## Ta2W4CN5 (P3m1), neutral nitrogen vacancy defect (site 5 of 5), 48-atom supercell, referenced to the pure elements
PET-MAD-S 1.6 (machine-learned potential) results
formation energy: 2.08 eV

## IrPt3 (Pm-3m), neutral iridium vacancy defect, supercell size: 32 atoms, chemical potential limit: Ir-rich
HSE06 hybrid DFT results
remark: doubtful: it includes the strain energy of another functional's geometry
formation energy: 0.59 eV

## Ca3Pd4Al4 (I-42m), neutral Al-on-Pd antisite, 33-atom cell, from the pure elements
r2SCAN meta-GGA results
formation energy: 1.38 eV

## TaNb3Mo4 (Pmmm), neutral Nb vacancy (site 1 of 2), 32-atom cell, from the pure elements
PET-OMAD-S (machine-learned potential) results
formation energy: 4.46 eV

## Cs2AuBi (Cmcm), neutral bismuth vacancy defect, 32-atom supercell, referenced to the pure elements
DFT-LDA results
remark: doubtful: it includes the strain energy of another functional's geometry
formation energy: 2.17 eV

## AgF2H (R-3m), neutral fluorine vacancy defect, 32-atom supercell, referenced to the pure elements
SevenNet-0 (machine-learned potential) results
formation energy: 3.41 eV

## Ba5TaN4F2 (Amm2), neutral nitrogen interstitial, 36-atom supercell, referenced to the pure elements
r2SCAN+SOC results
remark: doubtful: it includes the strain energy of another functional's geometry
formation energy: -2.90 eV

## Zr2RhNiCu2In2 (P-4m2), neutral Ni vacancy, 32-atom cell, from the pure elements
r2SCAN meta-GGA results
formation energy: 1.09 eV

## LiAcSbH (P3m1), neutral actinium vacancy defect, 32-atom supercell, referenced to the pure elements
r2SCAN meta-GGA results
formation energy: 7.29 eV

## Sn2GeSi9 (Pmm2), neutral silicon vacancy defect (site 5 of 9), 48-atom supercell, referenced to the pure elements
HSE06 hybrid DFT results
remark: doubtful: it includes the strain energy of another functional's geometry
formation energy: 3.67 eV

## Ga5AlN2As4 (P3m1), neutral Ga-on-As antisite (site 3 of 4), 48-atom cell, from the pure elements
PET-MAD-S 1.6 (machine-learned potential) results
formation energy: 1.88 eV

## Ba4LaSn3O12 (Im-3m), neutral barium vacancy defect, 40-atom supercell, referenced to the pure elements
DFT (PBEsol) results
formation energy: 8.70 eV